Calculated properties

bare Cu(111), ordered monolayer of the thiol C8H18S (R-SH → RS* + ½ H2, R = octyl)
functional: r²SCAN+rVV10 on rev-vdW-DF2 geometries
remark: not checked against measurements; without the metal adatoms that real thiolates bind; a small difference, which magnifies errors
reaction energy per additional molecule as coverage goes from 3.64 to 4.55 nm⁻² (negative if favourable): -1.5 eV
reaction energy per additional molecule as coverage goes from 4.55 to 5.21 nm⁻² (negative if favourable): -2.0 eV